{"compound": "YNbN2", "space_group": "P63/mmc", "method": "r2SCAN meta-GGA", "E_f [eV per atom]": -1.65}
{"compound": "tetragonal ZrOS", "space_group": "P4/nmm", "system": "start: r²SCAN", "method": "GW (G0W0@r²SCAN)", "theoretical electronic band gap [eV]": 1.85}
{"compound": "Pb24LiO48", "space_group": "P-4", "system": "ISPIN = 1", "method": "r2SCAN meta-GGA", "E_f [eV per atom]": -1.00}
{"compound": "ordered Mg0.25Zn0.75Te", "space_group": "I-42m", "method": "r2SCAN meta-GGA", "E_f [eV per atom]": -0.68}
{"compound": "BaAg6Sn2", "space_group": "P4/mmm", "method": "r²SCAN+rVV10", "average volume per atom [Å³/atom]": 22.4}
{"compound": "Mg2BaGe2", "space_group": "I4/mmm", "method": "r2SCAN meta-GGA", "theoretical density [g/cc]": 4.46, "E_compound − E_competing phases [meV/atom]": -13, "E_coh per atom [eV per atom]": 3.20, "DOS at the Fermi level [per eV per atom]": 0.17}
{"compound": "CoSb3", "space_group": "Im-3", "method": "HSE06 hybrid DFT", "theoretical electronic band gap [eV]": 0.74, "expt.": "band gap = 0.04 eV (skutterudite, p-type, low-temperature quantum oscillations, Shubnikov-de Haas)"}
{"compound": "Ga2BeS4 (103) surface", "space_group": "I-42m", "method": "r2SCAN meta-GGA", "γ_surf [J/m2]": 0.54}
{"compound": "ZrCu2Rb2Te4", "space_group": "C222", "system": "neutral Cu vacancy defect (Vac_Cu)", "method": "r²SCAN+rVV10", "change in total cell magnetization due to one vacancy [Bohr magnetons]": 0.00}
{"compound": "CuNa2KO2", "space_group": "I4mm", "method": "r²SCAN+rVV10", "position of the hole polaron level relative to the valence band edge [eV]": 1.21, "STH binding energy [eV]": 0.482}
{"compound": "Ni4Ti3", "space_group": "R-3", "method": "r2SCAN meta-GGA", "theoretical density [g/cc]": 6.99, "E_compound − E_competing phases [meV/atom]": 16, "E_coh per atom [eV per atom]": 5.07, "DOS at the Fermi level [per eV per atom]": 0.67}
{"compound": "ZnBa2O3", "space_group": "C2/c", "system": "interstitial Mg (Mg_i)", "method": "r²SCAN, against HSE06's band edges", "donor transition level below the conduction band minimum [eV]": 1.25, "energy separation between the deepest defect level and the nearest band edge [eV]": 1.25}